DFT results

Task: estimate the r²SCAN result for Al2 In1 O6 Sc1 (Pmc2_1).
Answer: optical dielectric constant calculated with r2SCAN 4.03

Task: estimate the HSE06 with spin-orbit coupling result for Bi1 Hf2 Lu1 Pt3 Sn2 (C222_1).
Answer: difference between the direct and fundamental band gaps (HSE06+SOC) 0.04 eV and SOC-induced band gap narrowing (HSE06) 0.12 eV

Q: What does r2SCAN+D4 give for Ga6ThTe8 (P-3m1)?
A: The sliding energy barrier is 1.62 meV/Å^2 and the interlayer slip barrier (harder-to-shear interface if there are two) is 1.62 meV/Å^2.

Q: What does r²SCAN give for Ac1 Ag1 As2 Mg1 (P3m1)?
A: The calculated lowest direct bandgap is 1.29 eV and the bandgap calculated with spin–orbit coupling (SOC) is 1.00 eV.